Computed values

DD-PBE0 on HSE06 geometries gives a boron dopant on a gallium site adjacent to a scandium dopant on a gallium site in gallium(III) nitride (charge +1, spin 1/2, about Cs symmetry, nucleus: N with 3 Ga at 1.94 to 1.96 Å, with the most spin) a ¹⁴N isotropic hyperfine coupling constant of 29.1 MHz, a ¹⁴N dipolar HFCC A$_{dip}$ (A∥ = A$_{iso}$ + 2A_dip) of 36.9 MHz, a quadrupolar coupling constant C$_{Q}$ for nitrogen-14 of 4.26 MHz and a spin-up minus spin-down electron count in the atom's Voronoi cell of 0.806 electrons.